We ran HSEsol on CuAlSi₂N₄ in I-4 and found that its net magnetic moment is 0.0 μB/atom.